Simulation summary

crystal & space group & theory & result \\
\hline
Mg2Sb & F-43m & DFT-r2SCAN & mass density 3.61 g/cm3; decomposition energy (negative if stable) 340 meV atom⁻¹; cohesive energy (E_coh) 2.08 eV per atom; D(E_F) 0.47 per eV per atom \\
Sc₃OsC₄ & No. 71 & DFT-r2SCAN & ΔH_f -0.55 eV per atom \\
Na₂Re₃O₉ & No. 164 & DFT-r2SCAN & current spin polarization P (majority minus minority) 0.0 %; smallest principal plasma frequency 5.66 eV; maximum plasma frequency over all directions 5.90 eV; resistivity–MFP product 11.1 10⁻¹⁶ Ω m²; product of bulk resistivity and mean free path along the most favourable axis 10.8 10⁻¹⁶ Ω m²; resistivity times electron mean free path along the axis where the product is largest 11.8 10⁻¹⁶ Ω m² \\
TcSb & P63/mmc & PET-OMAD, quasi-harmonic to first order (on a structure that the potential relaxed and DFT didn't) & average linear thermal expansion coefficient at 300 K (machine-learning potential) 5.6 ppm/K; mean linear thermal expansion coefficient from 300 to 1000 K predicted by a machine-learning potential 5.9 ppm/K; Grüneisen γ (300 K, ML potential) 1.26; MLIP-predicted coefficient of thermal expansion α_a at 300 K 4.2 ppm/K; linear thermal expansivity parallel to b at T = 300 K (machine-learned force field) 4.2 ppm/K; coefficient of linear thermal expansion parallel to c at 300 K (machine learning force field) 8.5 ppm/K \\